Na2CoU2(C2O4)6·4H2O (No. 2) was studied in r2SCAN+U shifted to the HSE06 gap, where its direct absorption onset at α = 1 μm⁻¹ equals 3.35 eV, its computed E_onset − E_g equals 0.10 eV, its direct absorption onset at α = 10 μm⁻¹ equals 5.47 eV, its coefficient of direct absorption for 589 nm light equals 0.00 per μm and its ideal solar cell efficiency η (thickness L = 0.5 μm, direct absorption) equals 1.0 %.